Calculations on the gas-phase dissociative ionization e⁻ + GaBr3(PMe3) → GaBr3 + PMe3⁺ + 2 e⁻ with PBE0-D3(BJ)//ωB97X-D3(BJ) (remark: not checked against measurements) yield a thermochemical threshold energy at 0 K of 9.21 eV.